[r2SCAN] Ga2Al2PAs3 (space group Cm), +2% uniaxial strain along [100], other dimensions held: electron effective mass m* = 0.11 m0